Computed values

MACE-MPA-0+D3(BJ) (machine-learned potential) run on aluminum orthoniobate (AlNbO4) in Cmmm, uniaxially strained by +3% along [100], zero transverse strain finished: energy relative to the unstrained cell = 14.38 meV/atom, uniaxial stress, positive in tension = 14.25 GPa
PET-MAD-S 1.6 (machine-learned potential) run on AlInPSb in R3m, (0001) plane strained biaxially by -3.6% finished: energy relative to the unstrained cell = 23.92 meV/atom, mean in-plane stress, positive in tension = -4.069 GPa
r²SCAN+rVV10 run on Ag2Al2SSe3 in C2, uniaxial strain ∥ [100]: +3.6% finished: energy relative to the unstrained cell = 4.103 meV/atom, uniaxial stress, positive in tension = 1.628 GPa
PBEsol run on GePt2SiTi2 in R3m, (0001) in-plane biaxial strain of -3%, no out-of-plane cell relaxation finished: energy relative to the unstrained cell = 41.76 meV/atom, mean in-plane stress, positive in tension = -14.08 GPa
r2SCAN run on Al2As5In3 in R3m, uniaxial strain ∥ [0001]: +1.5% finished: energy relative to the unstrained cell = 2.030 meV/atom, uniaxial stress, positive in tension = 1.662 GPa
PBEsol+D3(BJ)-ATM run on AgCsMgTe2 in I-4m2, uniaxially strained by +3% along [100], zero transverse strain finished: energy relative to the unstrained cell = 4.778 meV/atom, uniaxial stress, positive in tension = 1.664 GPa
PET-OMat-S (machine-learned potential) run on AlMg2NaS4 in I-42m, (100) in-plane biaxial strain of +2.4%, no out-of-plane cell relaxation finished: energy relative to the unstrained cell = 8.222 meV/atom, mean in-plane stress, positive in tension = 2.258 GPa
r2SCAN run on K2NiF4-type calcium orthosilicate, (100) plane strained biaxially by +2% finished: energy relative to the unstrained cell = 8.053 meV/atom, mean in-plane stress, positive in tension = 6.187 GPa